V4InAl (P4/mmm, No. 123); r2SCAN meta-GGA; CIELAB lightness L*: 78; a* coordinate in CIELAB color space: -1; CIE b*: -1; chroma C*: 1
MnCoGe (P3m1, No. 156); r2SCAN meta-GGA; shear modulus: 60.1 GPa; Young's modulus: 156 GPa; transverse contraction ratio: 0.30; ρ_calc: 8.05 g/cc; bulk modulus (K): 125 GPa; elastic anisotropy index Aᵁ: 0.48